Computed values

According to DFT-PBEsol, Al5PAs3Sb [Cm] (remark: doubtful) has an average electron effective mass of 0.32 mₑ.